Relaxed structures from a DFT study of NiCp2 adsorbed on α-quartz SiO2(0001) with 9.7 geminal silanols per nm²

They can include metastable forms and reference structures, such as a clean host or a free molecule. Learned potentials proposed many of the starting structures, and made any amorphous part.

A slab (C10H38NiO84Si35, net moment 2 μB), relaxed in r2SCAN+rVV10 with the first 56 atoms held:
168
Lattice="12.8783 0 0 -6.4392 11.153 0 0 0 30" pbc="T T F"
O 4.898 0.035 5
H 0.004 0.703 5.009
O 0.299 1.628 5
H 8.283 2.296 5.009
O 8.578 3.221 5
H 3.683 3.89 5.009
O 3.978 4.815 5
H -0.916 5.483 5.009
O -0.621 6.408 5
H 7.363 7.076 5.009
O 7.658 8.001 5
H 2.764 8.669 5.009
O 3.058 9.595 5
H -1.836 10.263 5.009
H 6.634 0.006 5.192
H 2.035 1.599 5.192
H 10.314 3.192 5.192
H 5.714 4.786 5.192
H 1.115 6.379 5.192
H -3.485 7.972 5.192
H 4.794 9.565 5.192
O 7.541 0.274 5.441
O 2.942 1.867 5.441
O -1.658 3.46 5.441
O 6.621 5.053 5.441
O 2.022 6.647 5.441
O -2.578 8.24 5.441
O 5.701 9.833 5.441
Si 4.106 0.968 6.098
Si -0.493 2.562 6.098
Si 7.786 4.155 6.098
Si 3.187 5.748 6.098
Si -1.413 7.341 6.098
Si 6.866 8.935 6.098
Si 2.267 10.528 6.098
O 9.677 0.513 6.697
O 5.077 2.107 6.697
O 0.478 3.7 6.697
O 8.757 5.293 6.697
O 4.157 6.887 6.697
O -0.442 8.48 6.697
O -5.042 10.073 6.697
O -0.869 1.538 7.291
O 7.41 3.131 7.291
O 2.81 4.724 7.291
O -1.789 6.317 7.291
O 6.49 7.911 7.291
O 1.891 9.504 7.291
O -2.709 11.097 7.291
Si 10.744 0.739 7.89
Si 6.144 2.333 7.89
Si 1.545 3.926 7.89
Si -3.054 5.519 7.89
Si 5.224 7.113 7.89
Si 0.625 8.706 7.89
Si -3.974 10.299 7.89
O 6.611 0.915 8.492
O 2.023 2.51 8.489
O 10.317 4.096 8.462
O 5.693 5.694 8.492
O 1.101 7.293 8.499
O -3.506 8.877 8.484
O 4.776 10.47 8.478
O 10.055 1.568 9.089
O 5.465 3.168 9.097
O 0.866 4.765 9.091
O 9.147 6.347 9.098
O 4.544 7.946 9.095
O -0.06 9.549 9.093
O -4.645 11.138 9.097
Si 1.754 1.479 9.705
Si 10.017 3.069 9.67
Si 5.415 4.66 9.704
Si 0.829 6.254 9.708
Si -3.775 7.844 9.697
Si 4.504 9.441 9.692
Si -0.096 11.04 9.71
O 8.552 3.305 10.299
O 4.908 0.114 10.417
O 0.295 1.691 10.369
O 3.961 4.861 10.377
O -0.628 6.462 10.375
O 7.645 8.042 10.363
O 3.054 9.647 10.372
O 7.496 0.121 10.822
O 2.892 1.719 10.83
O -1.745 3.289 10.814
O 6.547 4.894 10.837
O 1.967 6.481 10.836
O -2.634 8.082 10.818
O 5.65 9.684 10.805
Si 7.872 4.213 11.448
Si 4.179 1.044 11.526
Si -0.431 2.631 11.468
Si 3.254 5.779 11.507
Si -1.337 7.399 11.486
Si 6.945 8.995 11.466
Si 2.35 10.585 11.485
O 9.859 0.526 11.992
O 0.6 3.767 11.953
O 8.934 5.309 11.965
O 4.331 6.86 12.03
O -0.266 8.491 11.994
O -4.85 10.08 11.959
O 5.229 2.139 12.077
O 7.484 3.321 12.736
O 3.707 0.201 12.822
O -0.858 1.796 12.788
O 2.793 4.929 12.802
O -1.792 6.568 12.795
O 6.486 8.183 12.784
O 1.901 9.751 12.794
Si 10.779 0.883 13.278
Si 6.236 2.469 13.303
Si 1.51 4.056 13.267
Si -3.046 5.661 13.269
Si 5.26 7.261 13.296
Si 0.652 8.845 13.283
Si -3.971 10.419 13.28
O 6.925 1.196 14.021
O 2.142 2.758 13.967
O -2.307 4.41 13.981
O 6.043 6.047 14.021
O 1.385 7.598 14.003
O -3.21 9.171 13.972
O 5.084 10.782 13.981
H 1.703 1.905 14.135
H 6.522 0.312 14.162
H 10.166 3.541 14.169
H 5.694 5.145 14.191
H 0.976 6.726 14.181
H -3.621 8.308 14.179
H 4.673 9.914 14.173
H -5.895 11.048 14.242
O 1.496 0.104 14.293
H 8.907 1.559 14.296
O 9.858 1.766 14.303
H -0.346 4.806 14.262
O 0.61 4.991 14.271
H 7.942 6.369 14.251
O 8.902 6.548 14.278
H 3.39 7.953 14.326
O 4.34 8.164 14.305
H -1.217 9.566 14.302
O -0.264 9.761 14.286
O 5.501 3.474 14.36
H 4.796 3.16 14.946
H 4.004 1.192 15.207
H 3.445 4.974 15.31
C 4.075 1.241 16.284
C 3.485 4.894 16.386
H 6.247 1.608 16.666
H 5.646 5.242 16.841
H 1.958 0.906 16.892
H 1.364 4.47 16.917
C 5.254 1.444 17.056
C 2.984 1.074 17.179
C 2.379 4.641 17.24
C 4.646 5.046 17.195
Ni 3.837 3.047 17.483
C 4.889 1.4 18.426
C 3.488 1.17 18.502
C 2.854 4.639 18.578
C 4.253 4.888 18.55
H 5.555 1.538 19.263
H 2.905 1.101 19.408
H 4.907 4.929 19.408
H 2.26 4.456 19.46

A slab (C10H38NiO84Si35, net moment 2 μB), relaxed in r2SCAN+rVV10 with the first 56 atoms held:
168
Lattice="12.8783 0 0 -6.4392 11.153 0 0 0 30" pbc="T T F"
O 4.898 0.035 5
H 0.004 0.703 5.009
O 0.299 1.628 5
H 8.283 2.296 5.009
O 8.578 3.221 5
H 3.683 3.89 5.009
O 3.978 4.815 5
H -0.916 5.483 5.009
O -0.621 6.408 5
H 7.363 7.076 5.009
O 7.658 8.001 5
H 2.764 8.669 5.009
O 3.058 9.595 5
H -1.836 10.263 5.009
H 6.634 0.006 5.192
H 2.035 1.599 5.192
H 10.314 3.192 5.192
H 5.714 4.786 5.192
H 1.115 6.379 5.192
H -3.485 7.972 5.192
H 4.794 9.565 5.192
O 7.541 0.274 5.441
O 2.942 1.867 5.441
O -1.658 3.46 5.441
O 6.621 5.053 5.441
O 2.022 6.647 5.441
O -2.578 8.24 5.441
O 5.701 9.833 5.441
Si 4.106 0.968 6.098
Si -0.493 2.562 6.098
Si 7.786 4.155 6.098
Si 3.187 5.748 6.098
Si -1.413 7.341 6.098
Si 6.866 8.935 6.098
Si 2.267 10.528 6.098
O 9.677 0.513 6.697
O 5.077 2.107 6.697
O 0.478 3.7 6.697
O 8.757 5.293 6.697
O 4.157 6.887 6.697
O -0.442 8.48 6.697
O -5.042 10.073 6.697
O -0.869 1.538 7.291
O 7.41 3.131 7.291
O 2.81 4.724 7.291
O -1.789 6.317 7.291
O 6.49 7.911 7.291
O 1.891 9.504 7.291
O -2.709 11.097 7.291
Si 10.744 0.739 7.89
Si 6.144 2.333 7.89
Si 1.545 3.926 7.89
Si -3.054 5.519 7.89
Si 5.224 7.113 7.89
Si 0.625 8.706 7.89
Si -3.974 10.299 7.89
O 6.613 0.914 8.493
O 2.021 2.513 8.5
O 10.293 4.096 8.484
O 5.695 5.691 8.478
O 1.092 7.288 8.492
O -3.496 8.883 8.489
O 4.797 10.469 8.462
O 10.067 1.566 9.098
O 5.463 3.166 9.095
O 0.86 4.769 9.093
O 9.153 6.358 9.097
O 4.535 7.941 9.089
O -0.054 9.541 9.097
O -4.654 11.138 9.091
Si 1.748 1.474 9.708
Si 10.023 3.063 9.697
Si 5.423 4.662 9.692
Si 0.824 6.26 9.71
Si -3.766 7.852 9.705
Si 4.497 9.442 9.671
Si -0.105 11.033 9.704
O 3.032 9.678 10.3
O 4.88 0.08 10.376
O 0.291 1.682 10.375
O 8.563 3.262 10.362
O 3.973 4.866 10.371
O -0.611 6.488 10.417
O 7.652 8.063 10.368
O 7.466 0.114 10.838
O 2.886 1.7 10.837
O -1.715 3.302 10.818
O 6.568 4.904 10.805
O 1.976 6.494 10.822
O -2.629 8.092 10.83
O 5.613 9.662 10.814
Si 2.351 10.586 11.448
Si 4.174 0.998 11.507
Si -0.418 2.619 11.486
Si 7.864 4.214 11.466
Si 3.27 5.804 11.485
Si -1.341 7.417 11.526
Si 6.928 9.003 11.467
O 9.852 0.529 11.965
O 5.251 2.078 12.031
O 0.653 3.711 11.994
O 8.947 5.299 11.958
O 4.34 6.898 11.991
O -4.919 10.138 11.951
O -0.293 8.513 12.079
O 1.962 9.695 12.737
O 3.713 0.148 12.802
O -0.873 1.788 12.795
O 7.405 3.401 12.784
O 2.82 4.971 12.794
O -1.813 6.573 12.822
O 6.501 8.169 12.787
Si 10.752 0.881 13.269
Si 6.178 2.48 13.297
Si 1.571 4.065 13.283
Si -3.052 5.638 13.279
Si 5.26 7.255 13.277
Si 0.715 8.842 13.304
Si -4.01 10.427 13.266
O 6.961 1.267 14.025
O 2.304 2.817 14.003
O -2.291 4.39 13.972
O 6.004 6.001 13.981
O 1.406 7.569 14.019
O -3.378 9.13 13.966
O 5.052 10.782 13.98
H -3.817 8.277 14.135
H 6.612 0.365 14.195
H 1.895 1.945 14.181
H 10.177 3.527 14.179
H 5.593 5.133 14.173
H 7.902 6.267 14.241
H 1.004 6.684 14.162
H 4.646 9.913 14.168
H 0.571 0.025 14.258
O 1.528 0.21 14.268
H 8.862 1.588 14.253
O 9.822 1.767 14.279
H 4.309 3.174 14.324
O 5.259 3.384 14.304
H -0.298 4.786 14.303
O 0.656 4.981 14.286
O 8.854 6.476 14.292
H 3.388 7.932 14.296
O 4.339 8.139 14.302
O -0.018 9.845 14.364
H -0.725 9.529 14.947
H -1.504 7.551 15.197
H 4.36 0.178 15.318
C -1.437 7.595 16.274
C 4.383 0.089 16.394
H 0.729 7.987 16.665
H 6.531 0.459 16.889
H -3.551 7.229 16.873
H -4.181 10.787 16.884
C -0.263 7.809 17.051
C 5.527 0.248 17.225
C -2.529 7.409 17.165
C -3.175 10.968 17.226
Ni -1.702 9.391 17.483
C -0.632 7.752 18.42
C -2.03 7.503 18.49
C 5.112 0.075 18.572
C -2.723 10.961 18.572
H 0.03 7.894 19.259
H 5.75 0.116 19.441
H -2.614 7.421 19.393
H -3.33 10.764 19.442
